Calculated properties

Within r2SCAN meta-GGA, Sb hopping between interstitial positions in hafnium(IV) silicate (#141) (path: the lowest for long-range travel along one line, charge +3) (remark: a rival form or path lies close; not checked against measurements) is found to have an activation volume for migration (positive when the barrier increases with pressure) of -2.7 Å³, a dE_m/dε for in-plane biaxial strain, (001) plane (ε > 0 in tension) of 29 meV/% and a dE_m/dε (uniaxial stress ∥ [100], tensile ε > 0) of 14 meV/%.

Within r2SCAN meta-GGA, Mn hopping between interstitial positions in monoclinic zirconium(IV) oxide (#14) (path: the lowest for long-range travel along one line, charge +2) (remark: a change of spin could lower the barrier; a rival form or path lies close; not checked against measurements) is found to have an activation volume for migration (positive when the barrier increases with pressure) of 5.0 Å³.

In migration by the interstitial mechanism in zinc-blende AlAs (F-43m) (path: the lowest for long-range travel, charge +3) was studied in DFT (PBEsol) (remark: a rival form or path lies close; not checked against measurements), where its activation volume for migration (positive when the barrier increases with pressure) equals -1.8 Å³, its dE_m/dε for in-plane biaxial strain, (001) plane (ε > 0 in tension, min. over orientations) equals 8 meV/%, its maximum ∂E_m/∂ε_biax over orientations, (001) plane, tensile strain positive equals 8 meV/%, its (∂E_m/∂ε)_min over orientations, uniaxial stress along [110], tension positive equals -26 meV/% and its maximum strain derivative of the migration barrier over orientations, uniaxial stress along [110] (tensile strain positive) equals 34 meV/%.

Within r2SCAN meta-GGA, W hopping between interstitial positions in alpha-beryllium monoxide (path: the lowest for long-range travel within one plane, charge +2) (remark: a rival form or path lies close; not checked against measurements) is found to have an activation volume for migration (positive when the barrier increases with pressure) of 2.7 Å³.

Within DFT (PBEsol), In hopping between interstitial positions in θ-aluminum(III) oxide (path: the lowest for long-range travel along one line, charge +1) (remark: a rival form or path lies close; not checked against measurements) is found to have an activation volume for migration (positive when the barrier increases with pressure) of -5.7 Å³, a dE_m/dε for in-plane biaxial strain, (001) plane (ε > 0 in tension) of 8 meV/% and a dE_m/dε (uniaxial stress ∥ [100], tensile ε > 0) of 17 meV/%.

Sn hopping between interstitial positions in quartz-type germanium(IV) oxide (path: the lowest for long-range travel along one line, charge +4) was studied in DFT (PBEsol) (remark: depends on the cell's size; a rival form or path lies close; not checked against measurements), where its activation volume for migration (positive when the barrier increases with pressure) equals 3.1 Å³, its dE_m/dε for in-plane biaxial strain, (001) plane (ε > 0 in tension) equals -9 meV/%, its (∂E_m/∂ε)_min over orientations, uniaxial stress along [100], tension positive equals -31 meV/% and its maximum strain derivative of the migration barrier over orientations, uniaxial stress along [100] (tensile strain positive) equals 11 meV/%.

Vacancy-assisted diffusion of substitutional Cl on O sites in rhombohedral perovskite lanthanum aluminium oxide (path: the lowest for long-range travel, charge +3) was studied in r2SCAN meta-GGA (remark: rough, as the host's stress is far from linear; the pair may not be bound; a rival form or path lies close; an unconfirmed saddle; not checked against measurements), where its activation volume for migration (positive when the barrier increases with pressure) equals 2.3 Å³, its dE_m/dε for in-plane biaxial strain, (001) plane (ε > 0 in tension) equals -85 meV/%, its (∂E_m/∂ε)_min over orientations, uniaxial stress along [100], tension positive equals -64 meV/% and its maximum strain derivative of the migration barrier over orientations, uniaxial stress along [100] (tensile strain positive) equals 16 meV/%.

Within RPBE, vacancy-assisted diffusion of substitutional Nb on W sites in wolfram (path: the lowest for long-range travel) (remark: the same calculation in PBEsol missed its lab check) is found to have an activation volume for migration (positive when the barrier increases with pressure) of 0.8 Å³, a dE_m/dε for in-plane biaxial strain, (110) plane (ε > 0 in tension, min. over orientations) of -71 meV/%, a maximum ∂E_m/∂ε_biax over orientations, (110) plane, tensile strain positive of 42 meV/%, a (∂E_m/∂ε)_min over orientations, uniaxial stress along [100], tension positive of -8 meV/% and a maximum strain derivative of the migration barrier over orientations, uniaxial stress along [100] (tensile strain positive) of -4 meV/%.

Within DFT (PBEsol), vacancy-assisted diffusion of substitutional Re on Co sites in alpha-cobalt metal (path: the lowest for long-range travel) (remark: a rival form or path lies close; the same calculation in RPBE missed its lab check) is found to have an activation volume for migration (positive when the barrier increases with pressure) of 2.0 Å³, a dE_m/dε for in-plane biaxial strain, (001) plane (ε > 0 in tension) of -31 meV/%, a (∂E_m/∂ε)_min over orientations, uniaxial stress along [100], tension positive of -40 meV/% and a maximum strain derivative of the migration barrier over orientations, uniaxial stress along [100] (tensile strain positive) of 52 meV/%.

Within DFT (PBEsol), Ag hopping between interstitial positions in gallium monophosphide (path: the lowest for long-range travel, charge +1) (remark: a rival form or path lies close; not checked against measurements) is found to have an activation volume for migration (positive when the barrier increases with pressure) of 3.2 Å³, a dE_m/dε for in-plane biaxial strain, (001) plane (ε > 0 in tension) of -19 meV/%, a (∂E_m/∂ε)_min over orientations, uniaxial stress along [110], tension positive of -25 meV/% and a maximum strain derivative of the migration barrier over orientations, uniaxial stress along [110] (tensile strain positive) of 6 meV/%.

Within DFT (PBEsol), H hopping between interstitial positions in cubic scandium sesquioxide (path: the lowest for long-range travel, charge -1) (remark: a rival form or path lies close; not checked against measurements) is found to have an activation volume for migration (positive when the barrier increases with pressure) of 1.4 Å³, a dE_m/dε for in-plane biaxial strain, (001) plane (ε > 0 in tension, min. over orientations) of -44 meV/%, a maximum ∂E_m/∂ε_biax over orientations, (001) plane, tensile strain positive of 28 meV/%, a (∂E_m/∂ε)_min over orientations, uniaxial stress along [110], tension positive of -58 meV/% and a maximum strain derivative of the migration barrier over orientations, uniaxial stress along [110] (tensile strain positive) of 36 meV/%.